Computed values

Compound & Case & Functional & Remark & C 1s BE shift (reference: C attached to C and 2 H in C₂H₄ vapor) [eV] & Initial-state contribution to the C 1s core-level shift relative to C bonded to 2 H and C in gas-phase C₂H₄ [eV] & C 1s BE shift due to final-state effects (ref. C bound to 2 H and C in C₂H₄ vapour) [eV] \\
\hline
SiO₂ (amorphous, Si-CH₃ coverage 4.1 nm⁻²) & C atom (in C2H4; bonded to 2 H and C, and to C of the surface) of reacted C2H4 (turned into C3H7 (with CH3 from the slab, on Si)), 0.69 nm⁻² coverage & r2SCAN ΔSCF on r2SCAN+rVV10 geometries & not checked against measurements; one small patch, and a learned potential made the glass; other products may be lower & -1.00 & -0.01 & -0.99 \\